Computed values

TiMoFe2As4 (space group Pm)
functional: HISS
magnetic moment per atom: 0.75 μB/atom